First-principles data

At the the RPA on formation and cohesion (on r²SCAN's orbitals) level, Zr3Te2 (space group I4/mmm, No. 139) (remark: from hcp Zr) shows a formation energy by the RPA of -0.82 eV per atom.